## Rb2Se5(010) slab (C2/m, no. 12), slab thickness = 8.5 Å
MGGAC results
ionization potential: 4.51 eV

## MgVO3(010) slab (Cmcm, no. 63), slab thickness = 10.1 Å
r2SCAN+rVV10 results
ionization potential: 5.20 eV

## Rb5Cl4I(100) slab (C2/m, no. 12), slab thickness = 13.6 Å
HSE06 results
ionization potential: 5.00 eV

## HfZrTiS6, S-site Cl (next to 2 Hf and 1 Zr) in a sheet, Cl doping level: 3.33%
LDA results
ionization potential: 5.58 eV

## InAlPSb(11-20) slab (R3m, no. 160), slab thickness = 6.3 Å
r2SCAN results
ionization potential: 5.19 eV

## Sn4PtS9Se (Cm, no. 8), 2D sheet, N = 2 layers
HISS results
remark: doubtful
ionization potential: 7.53 eV

## AuAlS2(110) slab (P2/c, no. 13), slab thickness = 9.4 Å
r2SCAN+D4 results
ionization potential: 6.00 eV

## Hf2SnS4Se2 (Cm, no. 8), 2D sheet, 1-layer-thick film
HSE06+D3 results
remark: doubtful
ionization potential: 6.69 eV